## WRu4NiAl2 (R-3m), -2.4% biaxial strain in the (10-10) plane
DFT (PBEsol) results
density of states within about 0.2 eV of the Fermi energy: 0.687 states/eV per atom
strain energy E_s: 23.34 meV/atom
⟨σ_∥⟩ (tension positive): -12.05 GPa

## Sc2TiCu (P4/mmm), -1.5% [001] uniaxial strain
AM05 results
density of states within about 0.2 eV of the Fermi energy: 1.199 states/eV per atom
average Fermi velocity: 2.328 10⁵ m/s

## TaWMo4RhIr (Pmm2)
WC results
density of states within about 0.2 eV of the Fermi energy: 1.148 states/eV per atom

## FeMn3Ni3 (R3m), +1.6% [0001] uniaxial strain
DFT (LDA) results
density of states within about 0.2 eV of the Fermi energy: 1.538 states/eV per atom

## Zr3NO (R-3)
MS-B86bl results
density of states within about 0.2 eV of the Fermi energy: 0.475 states/eV per atom

## Ta3Sn (Pm-3n), -2% biaxial strain in the (110) plane
DFT (PBEsol) results
density of states within about 0.2 eV of the Fermi energy: 1.015 states/eV per atom
strain energy E_s: 9.576 meV/atom
⟨σ_∥⟩ (tension positive): -4.781 GPa

## fcc Ir (Fm-3m), +1.5% biaxial strain in the (110) plane
DFT (PBEsol) results
density of states within about 0.2 eV of the Fermi energy: 0.939 states/eV per atom
average Fermi velocity: 7.682 10⁵ m/s
strain energy E_s: 15.87 meV/atom
⟨σ_∥⟩ (tension positive): 11.64 GPa

## Ti3Si5Ge (C2), -1.5% [100] uniaxial strain
DFT (r2SCAN) results
density of states within about 0.2 eV of the Fermi energy: 0.387 states/eV per atom
strain energy E_s: 3.183 meV/atom
uniaxial stress σ (positive in tension): -4.851 GPa

## Ti2CuAl (P2_1/m), -1.2% [100] uniaxial strain
vdW-DF results
density of states within about 0.2 eV of the Fermi energy: 0.755 states/eV per atom

## VB4 (Immm), on the lattice of NbB4
WC results
density of states within about 0.2 eV of the Fermi energy: 0.384 states/eV per atom

## Ti2Se3 (R-3m)
rVV10 results
density of states within about 0.2 eV of the Fermi energy: 1.098 states/eV per atom

## NbRh2Al (Fm-3m)
MS1 results
density of states within about 0.2 eV of the Fermi energy: 1.230 states/eV per atom
average Fermi velocity: 2.190 10⁵ m/s

## CeSeF (P6_3/mmc)
DFT (r2SCAN) results
density of states within about 0.2 eV of the Fermi energy: 1.822 states/eV per atom
spin polarization near the Fermi level: 100 %
maximum atom-resolved spin moment: 0.971 μB

## HfPdCu (I4mm)
WC results
density of states within about 0.2 eV of the Fermi energy: 0.404 states/eV per atom
average Fermi velocity: 4.903 10⁵ m/s

## Li2Ni3As (R-3m)
r2SCAN+rVV10 results
density of states within about 0.2 eV of the Fermi energy: 0.485 states/eV per atom

## Sr4Ag3Sn (Pmm2)
AM05 results
density of states within about 0.2 eV of the Fermi energy: 0.672 states/eV per atom